Computed values

When wolframite-type InVO4 (P2/c) (+1.5% biaxial strain in the (100) plane) is calculated with r²SCAN+SOC, the calculated band-gap energy is 1.89 eV.
When AsO4V (I4_1/amd) is calculated with rSCAN, the calculated direct band gap is 1.634 eV.
We ran rVV10 on PtS3SeTi (P3m1) (+0.8% biaxial strain in the (0001) plane) and found that its N(E) within ~0.2 eV of EF is 0.314 states/eV per atom, its elastic strain energy is 1.246 meV per atom and its mean in-plane stress σ∥ (positive = tensile) is 1.203 GPa.
We ran r²SCAN+SOC on CuSi2Ti (P4/nmm) and found that its N(E) within ~0.2 eV of EF is 0.468 states/eV per atom.
When La2O5Te2Zr2 (I4/mmm) (at 6 GPa) is calculated with r²SCAN+rVV10, the calculated direct band gap is 1.013 eV.
When LaYH4 (P4/mmm) (1 + 1 superlattice) is calculated with vdW-DF-C09, the N(E) within ~0.4 eV of EF is 0.273 states/eV per atom.
We ran GGA-PBEsol on Zr3RuZn2 (P4/mmm) and found that its N(E) within ~0.2 eV of EF is 0.458 states/eV per atom, its Hill shear modulus is 51.52 GPa, its VRH Young's modulus is 137.5 GPa, its single-crystal elastic constant C11 is 195.4 GPa, its single-crystal elastic constant C12 is 120.3 GPa and its single-crystal elastic constant C13 is 113.9 GPa.
We ran GGA-PBEsol on La2PdSi (Amm2) (on the lattice of La2CuSi) and found that its N(E) within ~0.2 eV of EF is 0.818 states/eV per atom, its average vF is 2.398 10⁵ m/s, its Drude plasma energy ħω_p averaged over directions is 2.320 eV and its ⟨ρλ⟩ (orientational average) is 27.17 10⁻¹⁶ Ω m².
We ran r²SCAN on AlIn4N2P3 (R3m) and found that its E_f is -0.24 eV/atom.
When Cd2Hg2MgO5 (P1) is calculated with r²SCAN, the atomic volume is 15.8 Å³/atom.
When F2N2O6Ti (P-3) is calculated with r²SCAN, the calculated band-gap energy is 3.05 eV.
When ScZr3N (Pm-3m) is calculated with HSE06, the E_f is -0.74 eV/atom.